Simulation summary

Within r2SCAN with spin-orbit coupling in second variation, Fe4Os (space group Fmmm, no. 69) is found to have an orbital moment of the most magnetic atom in r2SCAN of 0.068 μB.

Within r2SCAN with spin-orbit coupling in second variation, Fe2IrBe (space group Imma, no. 74) is found to have an orbital moment of the most magnetic atom in r2SCAN of 0.077 μB.

Within r2SCAN with spin-orbit coupling in second variation, nickel selenide (space group P4/nmm, no. 129) is found to have an orbital moment of the most magnetic atom in r2SCAN of 0.037 μB.

FGT (space group P6_3/mmc, no. 194) was studied in r2SCAN with spin-orbit coupling in second variation, where its orbital moment of the most magnetic atom in r2SCAN equals 0.059 μB.

Within r2SCAN with spin-orbit coupling in second variation, Rh2CoSb (space group I4/mmm) is found to have an orbital moment of the most magnetic atom in r2SCAN of 0.096 μB.

Within r2SCAN with spin-orbit coupling in second variation, Ta2Mn3Al (space group R-3m, no. 166) is found to have an orbital moment of the most magnetic atom in r2SCAN of -0.013 μB.

Within r2SCAN with spin-orbit coupling in second variation, Y4Co19Ir (space group Imm2, no. 44) is found to have an orbital moment of the most magnetic atom in r2SCAN of 0.101 μB.

Fe9C (space group P6_3mc, no. 186) was studied in r2SCAN with spin-orbit coupling in second variation, where its orbital moment of the most magnetic atom in r2SCAN equals 0.051 μB.

MgMnCo3Ge (space group P6_3mc, no. 186) was studied in r2SCAN with spin-orbit coupling in second variation, where its orbital moment of the most magnetic atom in r2SCAN equals 0.009 μB.

LaMnCoSi2 (space group P4/nmm, no. 129) was studied in r2SCAN with spin-orbit coupling in second variation, where its orbital moment of the most magnetic atom in r2SCAN equals 0.007 μB.

Within r2SCAN with spin-orbit coupling in second variation, nickel(II) telluride (space group P4/nmm, no. 129) is found to have an orbital moment of the most magnetic atom in r2SCAN of 0.027 μB.

Within r2SCAN with spin-orbit coupling in second variation, low-temperature phase manganese bismuth (space group P6_3/mmc, no. 194) is found to have an orbital moment of the most magnetic atom in r2SCAN of 0.054 μB.